Calculated properties

Calculations on neutral B(As) in cubic BAs (supercell size: 54 atoms) with PBE yield an average outward displacement of the defect's nearest neighbors of -0.246 angstrom and a largest displacement magnitude among host-lattice atoms of 0.246 angstrom. With PET-OMat-S (machine-learned potential), we obtain for the (010) surface plane of monoclinic Al6 Mo1 Ti1 (space group #12) (3.8 Å thick) a surface energy of 1.7 J m⁻².